First-principles data

formula; space group; system; method; remark; result
Rh2Ta (001); Cmcm; 7.8 Å thick; HISS; -; calculated band gap 0.0 eV
Ti3ZrSi4O16; C2; -; LAK; doubtful: it includes the strain energy of another functional's geometry; enthalpy of formation -3.1 eV atom⁻¹
TaS2; R-3m; -; LDA (VWN); -; mean density of states in a window of roughly ±0.4 eV centred on E_F 0.473 states/eV per atom
AlIn2MgSr; I-4m2; neutral vacant Al site, 25 atoms per supercell; N12; -; mean density of states in a window of roughly ±0.4 eV centred on E_F 0.416 states/eV per atom
Hg3Zn2Te5; C2; (100) surface, 20.0 Å film; HISS; -; electron affinity (EA) 4.3 eV
BiPd8Pt2 (100); C2/m; 20.7 Å thick; HSEsol; -; mean density of states in a window of roughly ±0.2 eV centred on E_F 0.675 states/eV per atom
L12-ordered Pt3Cr (311); -; 4.7 Å thick; vdW-DF-cx; -; calculated band gap 0.0 eV
Zr2N2Te; P63/mmc; (11-20) surface, 7.3 Å film; HSE06; -; calculated band gap 1.4 eV
Zn3Zr2Hf (110); P4/mmm; 9.3 Å thick; r2SCAN; -; "average nearest-neighbour interatomic distance 2.846 angstrom; slab thickness d between the centres of the outermost atoms 7.076 angstrom; min. internuclear distance 2.809 angstrom"
FeZr2Si2 (100); P4/mbm; 6.1 Å thick; optB88-vdW; -; mean density of states in a window of roughly ±0.2 eV centred on E_F 0.833 states/eV per atom
Mo5Ta2 (0001); R-3m; 19.3 Å thick; v2-sregTM; -; work function 4.0 eV
IrRhNi2; P4mm; Al substituting for Ni (next to 4 Ir and 8 Ni), 1 in 16; r2SCAN; -; "mean density of states in a window of roughly ±0.4 eV centred on E_F 1.243 states/eV per atom; near-E_F spin polarization -21.54 %; maximum local spin moment 0.808 μ_B"
AlAg4Sc5 (110); P4/mmm; 9.6 Å thick; r²SCAN+D3(BJ); -; work function 3.7 eV
Ba3As2O2Se6; P-3m1; -; HSE06; -; calculated band gap 1.6 eV
CuMgSrF8; Cm; -; mTASK; -; calculated band gap 0.7 eV
InNi2O4; I41/amd; Ni-site Mg, substitution level 1/8; PBEsol; -; "unit-cell edge length a 5.995 angstrom; lattice parameter c 8.446 angstrom; mean dopant-site bond length (CN = 6) 2.065 angstrom; relative change in mean atomic volume 0.414 %"